DFT results

Ti3GaC (space group Pm-3m) (-3% biaxial strain in the (001) plane) was studied in PET-OMat-S (machine-learned potential), where its mean atomic volume equals 13.8 Å³ per atom.
Within DFT-r2SCAN, Cs2ZrBr5Cl (space group I4mm) is found to have a mean atomic volume of 36.2 Å³ per atom.
Within DFT-r2SCAN, Co4Cu (space group I4/m) is found to have a mean atomic volume of 10.9 Å³ per atom.
Y3Pt2Au3 (space group P-62m) was studied in BEEF-vdW, where its mean atomic volume equals 22.1 Å³ per atom.